Computed values

At the r²SCAN level, an Os atom occupying a Fe lattice site (OsFe) in MnFeGe [Pmmn, #59] (1 in 8) shows a lattice parameter a of 3.241 Å, a b-axis lattice constant of 3.889 Å, a c-axis lattice parameter of 6.564 Å, a ⟨d⟩ from the doped site to its 10 NNs of 2.608 Å and an atomic volume change ΔΩ/Ω0 of 3.095 %.
According to r²SCAN, Cu2InGaSe2Te2 [C2] has a lattice parameter a of 8.379 Å, a b-axis lattice constant of 11.81 Å, a c-axis lattice parameter of 5.924 Å and a ∠(a, c) of the conventional cell of 134.9 deg.
According to r²SCAN, a Fe atom occupying a Mn lattice site (FeMn) in TiMoMn4 [F-43m, #216] (1 in 16) has a lattice parameter a of 6.643 Å, a ⟨d⟩ from the doped site to its 6 NNs of 2.361 Å and an atomic volume change ΔΩ/Ω0 of -0.205 %.
According to HSE06, Pb substituting for Si in SiO2 [P6322] (1 in 12) has a lattice parameter a of 5.127 Å, a c-axis lattice parameter of 8.693 Å, a ⟨d⟩ from the doped site to its 4 NNs of 2.000 Å and an atomic volume change ΔΩ/Ω0 of 3.551 %.
According to r²SCAN, Ga2Al6N7P [P3m1, #156] has a lattice parameter a of 3.196 Å and a c-axis lattice parameter of 20.90 Å.
At the r²SCAN level, a Ga atom occupying a Si lattice site (GaSi) in Ca2Pd3Si [R-3m, #166] (1 in 4) shows a lattice parameter a of 5.607 Å, a c-axis lattice parameter of 12.11 Å, a ⟨d⟩ from the doped site to its 6 NNs of 2.636 Å and an atomic volume change ΔΩ/Ω0 of 0.752 %.
At the r²SCAN level, La2Zn2In [P4/mbm, #127] shows a lattice parameter a of 7.300 Å and a c-axis lattice parameter of 4.801 Å.
According to r²SCAN, BaH2O7Br2 [C2/c, #15] has a lattice parameter a of 12.88 Å, a b-axis lattice constant of 7.940 Å and a c-axis lattice parameter of 9.062 Å.
According to r²SCAN+D3(BJ), a Fe atom occupying a Mo lattice site (FeMo) (site 1 of 2) in WMoS3Se [Imm2, #44] (1 in 4) has a lattice parameter a of 3.208 Å, a b-axis lattice constant of 24.99 Å, a c-axis lattice parameter of 5.546 Å, a ⟨d⟩ from the doped site to its 6 NNs of 2.352 Å and an atomic volume change ΔΩ/Ω0 of -0.436 %.
At the PBEsol level, a (010)-oriented film of BaSr2FeO5 (about 12 Å thick (on the ordered crystal's own axes)) shows a lattice parameter a of 3.803 Å, a b-axis lattice constant of 11.45 Å, a mean nearest-neighbor separation of 2.111 Å and a distance between the outermost atomic planes of 11.20 Å.
At the r²SCAN level, Au substituting for Ag (next to 1 Ag, 1 In and 7 La) in La3Ag3In [P-1] (1 in 12) shows a lattice parameter a of 4.605 Å, a b-axis lattice constant of 6.095 Å, a c-axis lattice parameter of 15.27 Å, a ⟨d⟩ from the doped site to its 9 NNs of 3.208 Å and an atomic volume change ΔΩ/Ω0 of -0.341 %.
At the r²SCAN level, Cu substituting for Zn in SrIrZnO5 [C2/c] (1 in 4) shows a lattice parameter a of 6.517 Å, a b-axis lattice constant of 9.400 Å, a c-axis lattice parameter of 7.256 Å, a ⟨d⟩ from the doped site to its 4 NNs of 1.908 Å and an atomic volume change ΔΩ/Ω0 of -1.452 %.
At the r²SCAN level, a Ga atom occupying a Cd lattice site (GaCd) in AgCuCdSiTe4 [I-4, #82] (1 in 5) shows a lattice parameter a of 6.270 Å, a c-axis lattice parameter of 12.06 Å, a ⟨d⟩ from the doped site to its 4 NNs of 2.780 Å and an atomic volume change ΔΩ/Ω0 of -0.118 %.
According to r²SCAN, a Pd atom occupying an Ag lattice site (PdAg) in Ba4AgZn [P4/mmm, #123] (25% Pd) has a lattice parameter a of 4.123 Å, a c-axis lattice parameter of 15.23 Å, a ⟨d⟩ from the doped site to its 8 NNs of 3.422 Å and an atomic volume change ΔΩ/Ω0 of -1.524 %.
At the r²SCAN level, a Ti atom occupying an Y lattice site (TiY) (site 1 of 3) in Y6NiI10 [P-1, #2] (1 in 12) shows a lattice parameter a of 7.616 Å, a b-axis lattice constant of 9.611 Å, a c-axis lattice parameter of 9.606 Å, an avg. dopant–NN distance of 2.363 Å and an atomic volume change ΔΩ/Ω0 of -0.901 %.
At the r²SCAN level, a Cl atom occupying an O lattice site (ClO) (site 1 of 2) in Zr4O [R-3, #148] (1 in 6) shows a lattice parameter a of 5.682 Å, a c-axis lattice parameter of 31.57 Å, a ⟨d⟩ from the doped site to its 6 NNs of 2.466 Å and an atomic volume change ΔΩ/Ω0 of 2.516 %.
At the r²SCAN level, La substituting for Ti in MoSi2-type Ti2Pd [I4/mmm] (10% La) shows a lattice parameter a of 3.188 Å, a c-axis lattice parameter of 10.03 Å, a ⟨d⟩ from the doped site to its 14 NNs of 3.104 Å and an atomic volume change ΔΩ/Ω0 of 6.654 %.
At the r²SCAN level, a Bi atom occupying a Nb lattice site (BiNb) (site 1 of 2) in TaNb3N4 [Imm2, #44] (8.33% Bi) shows a lattice parameter a of 2.968 Å, a b-axis lattice constant of 11.65 Å, a c-axis lattice parameter of 5.145 Å, a ⟨d⟩ from the doped site to its 6 NNs of 2.421 Å and an atomic volume change ΔΩ/Ω0 of 2.441 %.
According to r²SCAN, Sr2Ir2GaGe [P4mm, #99] has a lattice parameter a of 4.298 Å and a c-axis lattice parameter of 7.573 Å.
According to r²SCAN, a Zn atom occupying a Ga lattice site (ZnGa) in Ni2AuGa [P4/mmm, #123] (1 in 8) has a lattice parameter a of 3.809 Å, a c-axis lattice parameter of 3.559 Å, a ⟨d⟩ from the doped site to its 12 NNs of 2.648 Å and an atomic volume change ΔΩ/Ω0 of -0.081 %.
At the r²SCAN level, a Nb atom occupying a Ti lattice site (NbTi) in TiTa5Al2C4 [P3m1, #156] (1 in 4) shows a lattice parameter a of 3.096 Å, a c-axis lattice parameter of 19.04 Å, a ⟨d⟩ from the doped site to its 3 NNs of 2.158 Å and an atomic volume change ΔΩ/Ω0 of 0.131 %.
According to r²SCAN+rVV10, a Br atom occupying a Se lattice site (BrSe) (site 1 of 2) in Ge3Se2Te [P3m1, #156] (1 in 8) has a lattice parameter a of 4.031 Å, a c-axis lattice parameter of 10.60 Å, a ⟨d⟩ from the doped site to its 3 NNs of 2.886 Å and an atomic volume change ΔΩ/Ω0 of 1.839 %.
At the r²SCAN level, HfZr2C3 [I4/mmm, #139] shows a lattice parameter a of 3.315 Å, a c-axis lattice parameter of 14.06 Å, a mass per unit volume of 8.530 g cm⁻³, a mean nearest-neighbor separation of 2.332 Å and a min. internuclear distance of 2.327 Å.
At the r²SCAN level, a Pb atom occupying a Bi lattice site (PbBi) in MgIn8Bi6 [R-3, #148] (1 in 12) shows a lattice parameter a of 8.540 Å, a c-axis lattice parameter of 22.84 Å, a ⟨d⟩ from the doped site to its 7 NNs of 3.175 Å and an atomic volume change ΔΩ/Ω0 of -0.679 %.